Within HISS, O interstitial near the amorphous HfO$_{2}$/amorphous In$_{3}$GaZn$_{2}$O$_{8}$ interface (1.8 Å into the amorphous In3GaZn2O8 from interface 1, bonded to 1 Hf + 1 O at charge +2, bonded to 1 Hf + 2 Zn at charge -2) (remark: one site in one model; shallow levels aren't counted; its depth differs with its charge) is found to have a stable charge with the Fermi level at the VBM of amorphous In3GaZn2O8 of 2 e and a stable charge with the Fermi level at the CBM of amorphous In3GaZn2O8 of -2 e.
In vacancy in the vicinity of the a-In$_{3}$GaZn$_{2}$O$_{8}$/a-Al$_{2}$O$_{3}$ interface (2.3 Å from interface 1 on the amorphous In$_{3}$GaZn$_{2}$O$_{8}$ side) was studied in HISS (remark: one site in one model; shallow levels aren't counted; the defect moves or rebonds away from this site; includes a wider rearrangement of the stack), where its stable charge with the Fermi level at the VBM of amorphous In3GaZn2O8 equals 2 e and its stable charge with the Fermi level at the CBM of amorphous In3GaZn2O8 equals -3 e.